Computed values

At the PBEsol on r²SCAN geometries level, substitutional Ag on the Ta site in amorphous Ta$_{39}$Al$_{14}$N$_{47}$ (mean value over the sites sampled) (remark: not checked against measurements; a learned potential made the glass; some hops don't start from their lowest state; sites were chosen for an easy hop of the host's atom) shows a barrier to hop into a neighbouring Ta vacancy of 0.43 eV.
At the r²SCAN level, Bi on Ta's site in amorphous Ta4N5 (mean over sites) (remark: not checked against measurements; a learned potential made the glass; only 2 sites gave a value; sites were chosen for an easy hop of the host's atom) shows a barrier to hop into a neighbouring Ta vacancy of 1.31 eV.
According to RPBE on r²SCAN geometries, substitutional Sb on the Ta site in amorphous TaB$_{2}$ (mean value over the sites sampled) (remark: not checked against measurements; a learned potential made the glass; some hops end in hardly any well; sites were chosen for an easy hop of the host's atom) has a barrier to hop into a neighbouring Ta vacancy of 0.82 eV.
At the r²SCAN level, substitutional B on the Ta site in amorphous Ru$_{37}$Ta$_{37}$N$_{26}$ (mean value over the sites sampled) (remark: not checked against measurements; a learned potential made the glass; only 1 site gave a value; sites were chosen for an easy hop of the host's atom) shows a barrier to hop into a neighbouring Ta vacancy of 0.39 eV.
At the RPBE on r²SCAN geometries level, substitutional Zr on the Ta site in amorphous Ta$_{50}$Si$_{20}$N$_{30}$ (mean value over the sites sampled) (remark: not checked against measurements; a learned potential made the glass; some hops end in hardly any well; sites were chosen for an easy hop of the host's atom) shows a barrier to hop into a neighbouring Ta vacancy of 1.26 eV.